Computed values

Q: What does PBEsol give for a neutral missing Al atom (site 1 of 2) in α′-aluminium hydride (72-atom supercell)?
A: The mean outward shift of the defect site's first shell of neighbours is -0.351 Å and the largest shift of a host atom is 1.838 Å.

Task: estimate the r2SCAN+D3(BJ) result for a neutral Zr vacancy (site 3 of 3) in Zr3TiSeTe7 (P3m1) (36-atom cell).
Answer: mean outward shift of the defect site's first shell of neighbours 0.383 Å and largest shift of a host atom 0.943 Å

Q: What does r²SCAN give for a neutral missing Te atom in Pb3S2Te (#2) (24-atom supercell)?
A: The mean outward shift of the defect site's first shell of neighbours is -0.134 Å and the largest shift of a host atom is 0.506 Å.

Task: estimate the r²SCAN result for neutral S on the In site in Sc4InC2S (#187) (32-atom supercell).
Answer: mean outward shift of the defect site's first shell of neighbours -0.013 Å and largest shift of a host atom 0.054 Å